r2SCAN predicts that Fe13Ge3 in Pm-3m (+1.5% uniaxial strain along [111]) has a magnetic moment per atom of 1.96 μB per atom.
PBEsol predicts that CuCrO2 in P63/mmc (spins up-down-up-down) has a magnetic moment per atom of 0.00 μB per atom.
HSE06 predicts that U2KTe6 in Immm has a magnetic moment per atom of 0.44 μB per atom.
PBEsol gives CoMo2Ti in Imm2 (spins up-up-down-down) a magnetic moment per atom of 0.00 μB per atom.
PBEsol predicts that Fe5Mn2Ti in I4/mmm (remark: doubtful) has a magnetic moment per atom of 0.57 μB per atom.
HSE06 predicts that CuMnLi14O9 in P3 (+3% biaxial strain in the (0001) plane, other dimensions held) has a magnetic moment per atom of 0.24 μB per atom.
Experimentally, unstrained GaMnGe (Cu2Sb type, P4/nmm) has a saturation moment per atom of 0.553 μB. PBEsol gives GaMnGe in P4/nmm (+2.4% biaxial strain in the (001) plane) a magnetic moment per atom of 0.55 μB per atom.
WC gives In2PdNi5 in I4/mmm a magnetic moment per atom of 0.17 μB per atom.